DFT results

cubic CoY3Sr (Pm-3m) / r2SCAN / imaginary dielectric function ε2 (interband only) at 0.5 eV 63 / imaginary dielectric function ε2 (interband only) at 0.75 eV 31 / imaginary dielectric function ε2 (interband only) at 1 eV 23 / imaginary dielectric function ε2 (interband only) at 1.25 eV 18 / imaginary dielectric function ε2 (interband only) at 1.5 eV 21 / imaginary dielectric function ε2 (interband only) at 2 eV 17
rhombohedral Sn2Ni2TiMg (R3m) / r2SCAN / (ρλ)_max (worst transport axis) 29.2 ×10⁻¹⁶ Ω m²
KZrSnF7 (Pmna) / r2SCAN / avg. Bader charge (K) 0.92 e / avg. Bader charge (Zr) 2.89 e / avg. Bader charge (Sn) 1.62 e / avg. Bader charge (F) -0.78 e
monoclinic Bi2Ba4P (C2/m) / r2SCAN+rVV10 / modulus of rigidity 16.7 GPa / modulus of elasticity 41.7 GPa / transverse contraction ratio 0.24 / D_calc 5.91 g/cm^3 / bulk modulus 24.8 GPa / elastic anisotropy (universal index) 1.1
triclinic C20H24CoN14O4 (P-1) / r2SCAN+rVV10 shifted to the HSE06 gap / energy at which direct absorption first reaches 1 per micrometre 5.42 eV / calculated absorption threshold measured from the band-gap energy 1.08 eV / energy at which direct absorption first reaches 10 per micrometre 6.51 eV / α_dir(589 nm) 0.00 per μm / ideal solar conversion efficiency of a 0.5 micron thick PV cell without phonon-assisted absorption 0.0 %
orthorhombic In4RhY (Cmcm) / r2SCAN / intraband plasma frequency 4.40 eV / rms Fermi velocity ⟨v_F²⟩^(1/2) 6.91 ×10⁵ m/s / ρ0λ product 18.8 ×10⁻¹⁶ Ω m² / ωp,min 3.36 eV / ωp,max 5.17 eV / product of bulk resistivity and mean free path (ρ0λ) along the optimal axis 13.6 ×10⁻¹⁶ Ω m²
tetragonal Co3Fe (I4/mmm) / r2SCAN / nearest-neighbour Co–Co distance 2.50 Å / nearest-neighbour bond length d(Fe–Co) 2.50 Å
triclinic C26H38CuN4O8 (P1) / r2SCAN+rVV10 / Cu-site Vzz -6.67 ×10²¹ V/m² / EFG asymmetry parameter η at the Cu site 0.12 / unsigned quadrupole coupling constant (QCC) of Cu 35.5 MHz / highest NQR transition frequency for Cu 17.8 MHz